DFT results

formula & symmetry & theory & result \\
\hline
perfluoronaphthalene (C10F8) & - & HSE06+D3 & lattice constant a 9.192 Å; lattice constant b 6.156 Å; lattice constant c 8.877 Å; density 2.020 g/cm³; mean distance to the nearest neighbour 1.341 Å; β of the conventional cell 117.0 ° \\
Cd2HgS2Te & I-4m2 & DFT (PBEsol) & lattice constant a 4.314 Å; lattice constant c 18.04 Å; density 6.104 g/cm³; mean distance to the nearest neighbour 2.594 Å \\
Cd5Be3S7Te & Cm & hybrid DFT (HSE06) & lattice constant a 13.85 Å; lattice constant b 7.814 Å; lattice constant c 6.408 Å; density 4.507 g/cm³; mean distance to the nearest neighbour 2.273 Å; β of the conventional cell 90.58 ° \\
Hf4NbC5 & I4/m & DFT (r2SCAN) & lattice constant a 7.278 Å; lattice constant c 4.607 Å; density 11.80 g/cm³; mean distance to the nearest neighbour 2.286 Å \\